DFT results

At the HSE06 on a learned potential's paths level, $\mathrm{Zn_{i}}$ migration in GaInZn$_4$O$_7$ (P6$_3$/mmc, No. 194) (ion charge: 2, path: the easiest) shows a diffusion energy barrier of 0.91 eV.
At the r²SCAN level, diffusion of the $\mathrm{C_{O}}$-$\mathrm{Vac_{O}}$ complex in aluminium oxide (corundum, q=0) (remark: this method missed its lab check) shows an activation energy for 3D migration of 2.93 eV.
At the r²SCAN level, diffusion of the $\mathrm{Ge_{Ga}}$-$\mathrm{Vac_{Ga}}$ complex in gallium monoarsenide (zinc-blende, q=-2) (remark: this method missed its lab check) shows an activation energy for 3D migration of 2.24 eV.
At the r²SCAN level, $\mathrm{Mo_{i}}$ migration in carborundum (P6$_3$mc, No. 186) (4H, q=+1, unpaired electrons: 1) shows a (0 0 1) in-plane migration barrier of 3.32 eV.
According to HSE06, $\mathrm{Na_{i}}$ migration in dicopper oxide (cuprite, q=+1) (remark: this method missed its lab check) has an activation energy for 3D migration of 0.18 eV.
At the r²SCAN on a learned potential's paths level, Cr migration by the vacancy mechanism in ZrCrP (Pnma) (path: the easiest) shows a diffusion energy barrier of 1.86 eV.
At the HSE06 level, diffusion of the $\mathrm{Li_{Zn}}$-$\mathrm{Vac_{Zn}}$ complex in zinc monoselenide (zinc-blende, q=-3) (remark: The guest and the vacancy have formal charges of one sign, so they may repel, and be kept together only by the definition; this method missed its lab check) shows an activation energy for 3D migration of 1.19 eV.
At the RPA+ on HSE06's orbitals level, diffusion of the $\mathrm{Be_{Zn}}$-$\mathrm{Vac_{Zn}}$ complex in zinc monoxide (wurtzite, q=-2) (remark: this method missed its lab check) shows an activation energy for 3D migration of 1.71 eV.
According to RPA+ on HSE06's orbitals, $\mathrm{Ar_{i}}$ migration in boron nitride (zinc-blende, q=0) (remark: this method missed its lab check) has an activation energy for 3D migration of 1.22 eV.
At the HSE06 level, diffusion of the $\mathrm{B_{C}}$-$\mathrm{Vac_{C}}$ complex in carbon (diamond-cubic, q=-2, unpaired electrons: 1) (remark: In earlier runs, with the minimum in another orientation, r2SCAN's value in the smaller cell differed from the larger cell's by 0.24 eV; this method missed its lab check) shows an activation energy for 3D migration of 3.74 eV.
According to HSE06, H migration by the interstitial mechanism in HfZrO4 (ordered ferroelectric, charge +1) (remark: this method missed its lab check) has an activation energy for migration in the (0 1 0) plane of 0.85 eV.
At the r²SCAN level, Ga migration by the interstitial mechanism in ZnS (F-43m) (zinc-blende, charge +1) shows a migration barrier for 3D diffusion of 0.35 eV.
At the RPA+ on r²SCAN's orbitals level, $\mathrm{Ca_{i}}$ migration in indium monophosphide (zinc-blende, q=+2) shows an activation energy for 3D migration of 1.35 eV.
At the HSE06 level, $\mathrm{Ar_{i}}$ migration in beryllium monoxide (P6$_3$mc, No. 186) (wurtzite, q=0) shows a migration barrier for 3D diffusion of 1.26 eV.
At the RPA+ on r²SCAN's orbitals level, $\mathrm{B_{i}}$ migration in zinc telluride (zinc-blende, q=+1) (remark: this method missed its lab check) shows an activation energy for 3D migration of 0.70 eV.
At the r²SCAN level, Zr migration by the interstitial mechanism in SnO (P4/nmm) (tetragonal, charge +2) (remark: In r2SCAN a form with the displaced host atom further from the guest, or the host further rearranged, lies up to 0.6 eV below the lowest compact form; The lowest form's or the saddle's largest moves, in the smaller cell and then in HSE06, add up to over 0.8 Å, so HSE06's value is less sure) shows a (0 0 1) in-plane migration barrier of 1.93 eV.